{"formula": "clean GaN(10-10)", "case": "reaction Zn(C2H5)2(g) → ZnC2H5* + C2H5* (dissociative adsorption; ZnC2H5 goes to the N atom and C2H5 to the Ga atom) at two top atoms that face each other across a trough (bare Ga and bare N), 1.32 nm² cell", "xc": "r²SCAN+rVV10", "zero-point correction to ΔE_rxn, from the separated reactants to the product [eV]": 0.02}